r2SCAN gives a Cl(S) center in Ti3S (Cmcm, No. 63) (sublattice concentration 1/6) a substitutional energy of 2.40 eV.

r2SCAN gives Ti2FeCoSb2 (R3m, No. 160) (remark: doubtful) a DOS within ~0.4 eV of EF of 0.428 states/eV per atom, a spin polarization around the Fermi energy of -67.37 % and a maximum spin magnetic moment on a single atom of 1.875 Bohr magnetons.

WC predicts that a (010) slab of SiC (Cm, No. 8) (4.4 Å thick layer) has a conduction band minimum below the vacuum level of 4.86 eV. In experiments on SiC (6H, P63mc), the electron affinity is 3.3 eV.

rVV10 predicts that a sheet of Nb3VTe8 (R-3m, No. 166) (1 monolayer) (remark: not the ground state) has an E_form of -0.21 eV per atom.

PBEsol predicts that a Si(P) center (8-fold site) in Sr3Cd2P4 (C2/m, No. 12) (sublattice concentration 1/16) (remark: doubtful) has a total magnetic moment per cell of 0.195 Bohr magnetons and a maximum spin magnetic moment on a single atom of 0.016 Bohr magnetons.

evGW0@r²SCAN predicts that B6P5Sb (Cm, No. 8) has a calculated largest Eg near the Fermi energy of 1.095 eV and a calculated energy of the lowest unoccupied state relative to the highest occupied state of 1.095 eV.

HSE06 gives a (110) film of Pb3SnSe4 (slab thickness ca. 12 Å, Miller indices {100} in the underlying cubic lattice, Cd substitution at the outermost Sn positions) a VBM depth below vacuum of 4.36 eV.

r2SCAN gives a (100) slab of Sr2Ag2NiO2Se2 (I4/mmm, No. 139) (5.9 Å thick layer) a net magnetization of 0.21 μB/atom.

PBEsol gives a (110) film of Y4RuCu3 (about 7 Å thick, with Ni for the outermost Cu) a DOS within ~0.2 eV of EF of 0.838 states/eV per atom.

HISS+SOC predicts that TiNbSi (P-62m) has a DOS within ~0.2 eV of EF of 0.404 states/eV per atom.

HISS gives Hf3CoGe2 (Pnma, No. 62) a DOS within ~0.4 eV of EF of 0.384 states/eV per atom.

HSE06 gives a Na(Cd) center in Pb3CdS2Te2 (Pm, No. 6) (sublattice concentration 1/4) a calculated largest Eg near the Fermi energy of 0.910 eV and a calculated energy of the lowest unoccupied state relative to the highest occupied state of 0.000 eV.

r2SCAN predicts that a W(Ta) center in HfTa2Nb2C5 (R-3m, No. 166) (sublattice concentration 1/8) has a substitutional energy of 1.86 eV.

HSE06 gives a (001) film of In6GaBi2 (≈8-Å-thick layer with the outermost In substituted by Hg, indices in the ordered crystal's lattice basis) (remark: doubtful) a DOS within ~0.2 eV of EF of 0.437 states/eV per atom.

LDA gives Rb substituting for Ba (site 2 of 2) in 9R-BaRuO3 (R-3m) (1 in 6) (remark: doubtful: it includes the strain energy of another functional's geometry) a substitutional energy of 3.06 eV.

r2SCAN predicts that Cr5Mn (Cmmm, No. 65) (remark: doubtful: a missing or small moment may come from starting with too little spin, or none) has an E_form of 0.31 eV per atom.

vdW-DF2 gives an Ag(Bi)× center in YAg9Bi2 (P-1, No. 2) (36-atom supercell, elemental reference states) (remark: doubtful: it includes the strain energy of another functional's geometry) a formation energy E_f of -0.55 eV.

r2SCAN gives a Sb(Zn)× center in Cs2K2ZnSb2 (R-3m, No. 166) (supercell of 28 atoms) a calculated largest Eg near the Fermi energy of 0.553 eV and a calculated energy of the lowest unoccupied state relative to the highest occupied state of 0.553 eV.

r2SCAN predicts that an Al(B) center in CaNi4B (P6/mmm, No. 191) (sublattice concentration 1/6) has a DOS within ~0.4 eV of EF of 0.827 states/eV per atom.

BEEF-vdW gives TiTaPtS6 (P1) (remark: doubtful: the cells may differ in a second way, such as a distortion that only some of them made, so their differences needn't come from the stated change) a DOS within ~0.4 eV of EF of 0.442 states/eV per atom.

r2SCAN predicts that the (001) surface of MoGe2O6 (C2/c) (7.9 Å film) has a surface energy γ of 0.75 J/m^2.

PBEsol predicts that a Mn(W) center (site 1 of 2) in MgW4Ir5 (P4/mmm, No. 123) (sublattice concentration 1/16) (remark: doubtful) has a total magnetic moment per cell of 0.970 Bohr magnetons.

rev-vdW-DF2 predicts that a Mo(Hf) center (next to 1 Hf, 12 Mn and 3 Nb) in Hf3NbMn8 (P3m1, No. 156) (sublattice concentration 1/9) has a DOS within ~0.4 eV of EF of 1.389 states/eV per atom, a spin polarization around the Fermi energy of 1.79 % and a maximum spin magnetic moment on a single atom of 0.394 Bohr magnetons.

vdW-DF3-opt2 predicts that a sheet of LiZnCl3 (Cmc21, No. 36) (1 monolayer) has a calculated bandgap of 4.58 eV.

SevenNet-l3i5 (machine-learned potential) gives a (11-20) slab of Y4PdCu2Zn (R-3m, No. 166) (12.2 Å thick layer) a surface energy γ of 0.70 J/m^2.

LDA gives an In(i)× center in ordered In0.375Ga0.5Al0.125As (Cm, No. 8) (32-atom supercell, elemental reference states) (remark: doubtful: it includes the strain energy of another functional's geometry) a formation energy E_f of 2.17 eV.

PBEsol+U predicts that Na4NpO5 (I4/m, No. 87) has a maximum spin magnetic moment on a single atom of 1.014 Bohr magnetons.

HISS gives GaSe2 (P-1, No. 2) an electron effective mass of 0.32 m0.

SOGGA gives a S(As) center (site 3 of 3) in Al6P2As3Sb (P3m1, No. 156) (sublattice concentration 1/9) a substitutional energy of 0.08 eV.

r2SCAN gives a V(Ga)× center (next to 3 Pt) in Zr2PtPdGa2 (P-6m2, No. 187) (supercell of 36 atoms) a DOS within ~0.4 eV of EF of 0.658 states/eV per atom.

BEEF-vdW predicts that Ti5Si4 (P41212, No. 92) has a DOS within ~0.4 eV of EF of 0.652 states/eV per atom.

HSE06 gives a H(i)× center in RbBeF3 (P212121, No. 19) (supercell of 40 atoms) a calculated largest Eg near the Fermi energy of 6.328 eV, a calculated energy of the lowest unoccupied state relative to the highest occupied state of 6.328 eV and a total magnetic moment per cell of 1 Bohr magnetons.